DFT results

Calculations on the (001) surface of SnS2 (stannic sulfide) [Fd-3m, cubic] (7.9 Å thick film) with DFT (PBE) yield a surface energy of 0.29 J/m2.
Calculations on bcc gold(111) (12.4 Å thick film) with PET-OMAD-S (machine-learned potential) yield a surface energy of 1.20 J/m2. Experimentally, Au (fcc, Fm-3m) has a mean surface energy of 1.4 J/m².
Calculations on beta-disilver telluride(010) [P21/c, monoclinic] (6.6 Å thick film) with r2SCAN meta-GGA (remark: doubtful: it includes the strain energy of another functional's geometry) yield a surface energy of 0.26 J/m2.
With DFT-LDA, we obtain for the (11-20) surface of HfTiN2 [P-6m2] (4.5 Å film) a surface energy of 3.14 J/m2.